With DFT (r2SCAN), we obtain for Ni-site Pd (PdNi) (site 2 of 2) in alpha-nickel(II) molybdate (1 in 4) an a of 9.736 Å, a lattice constant b of 8.782 Å, a cell length c of 7.719 Å, an average distance from the dopant site to its 6 nearest neighbors of 2.132 Å and an atomic volume change ΔΩ/Ω_0 of 3.405 %.
Calculations on Pd substituting for Si in A15 V3Si (Pm-3n) (1 in 8) with DFT (r2SCAN) yield an a of 4.694 Å, an average distance from the dopant site to its 12 nearest neighbors of 2.681 Å and an atomic volume change ΔΩ/Ω_0 of 0.728 %.
Calculations on monoclinic In3Ga2P2As3 (C2) with DFT (r2SCAN) yield an a of 5.836 Å, a lattice constant b of 29.41 Å, a cell length c of 4.122 Å, a density of 5.110 g/cm^3, a ⟨d_NN⟩ of 2.510 Å and an average nearest-neighbor distance around Ga (CN = 4) of 2.466 Å.
Calculations on K substituting for Rb in Rb2LiInF6 (Fm-3m) (1 in 8) with DFT (r2SCAN) yield an a of 8.361 Å, an average distance from the dopant site to its 12 nearest neighbors of 2.924 Å and an atomic volume change ΔΩ/Ω_0 of -0.727 %.
With DFT (r2SCAN), we obtain for Ti substituting for V (site 2 of 2) in Sc3VO6 (R-3) (1 in 4) an a of 8.825 Å, a cell length c of 10.24 Å, an average distance from the dopant site to its 6 nearest neighbors of 1.973 Å and an atomic volume change ΔΩ/Ω_0 of 0.400 %.
Calculations on HfPtPdCu (I-4m2) with DFT (r2SCAN) yield an a of 3.989 Å, a cell length c of 7.722 Å, a density of 14.69 g/cm^3, a ⟨d_NN⟩ of 2.776 Å and a minimum interatomic distance of 2.776 Å.
Calculations on C-site Si (SiC) (site 2 of 2) in monoclinic Lu4B3C4 (P2/m) (1 in 16) with DFT (PBEsol) yield an a of 3.364 Å, a lattice constant b of 3.464 Å, a cell length c of 11.88 Å, an average nearest-neighbor distance at the doped site of 1.919 Å and an atomic volume change ΔΩ/Ω_0 of 2.515 %.
Calculations on Sn3S4Se2 (P3m1) with r²SCAN+D3(BJ) yield an a of 3.715 Å and a cell length c of 18.13 Å.
With DFT (r2SCAN), we obtain for Fe-site Cd (CdFe) in cubic perovskite BaFeO3 (1 in 7) an a of 4.005 Å, an average distance from the dopant site to its 6 nearest neighbors of 2.253 Å and an atomic volume change ΔΩ/Ω_0 of 5.074 %.
Calculations on monoclinic MgGaAlO4 (C2/m) with DFT (r2SCAN) yield an a of 9.341 Å, a lattice constant b of 2.825 Å and a cell length c of 9.498 Å.
With DFT (r2SCAN), we obtain for rhombohedral Ag5Al3 (R3m) an a of 2.924 Å and a cell length c of 54.08 Å.
With DFT (r2SCAN), we obtain for Sb-site Se (SeSb) (site 7 of 7) in monoclinic In4Al3Sb7 (Cm) (1 in 21) an a of 7.824 Å, a lattice constant b of 4.527 Å, a cell length c of 25.91 Å, an average distance from the dopant site to its 4 nearest neighbors of 2.722 Å and an atomic volume change ΔΩ/Ω_0 of -0.063 %.
Calculations on Cu substituting for Pt in Ir3Pt (I4/mmm) (1 in 8) with DFT (r2SCAN) yield an a of 3.854 Å, a cell length c of 7.735 Å, an average distance from the dopant site to its 12 nearest neighbors of 2.713 Å and an atomic volume change ΔΩ/Ω_0 of -0.645 %.
Calculations on Co-site Zn (ZnCo) in monoclinic Co2NiAgAl4 (C2/m) (1 in 8) with DFT (r2SCAN) yield an a of 6.061 Å, a lattice constant b of 11.70 Å, a cell length c of 2.897 Å, an average distance from the dopant site to its 14 nearest neighbors of 2.736 Å and an atomic volume change ΔΩ/Ω_0 of 2.167 %.
With DFT (r2SCAN), we obtain for Si-site Sn (SnSi) in rhombohedral Zr2Rh3Si (R-3m) (1 in 4) an a of 5.347 Å, a cell length c of 11.86 Å, an average distance from the dopant site to its 6 nearest neighbors of 2.644 Å and an atomic volume change ΔΩ/Ω_0 of 2.734 %.
With DFT (r2SCAN), we obtain for CuSn2As3 (Cc) an a of 7.212 Å, a lattice constant b of 12.49 Å, a cell length c of 7.232 Å, a density of 5.692 g/cm^3, a ⟨d_NN⟩ of 2.457 Å and an interaxial angle β in the conventional cell of 109.6 degrees.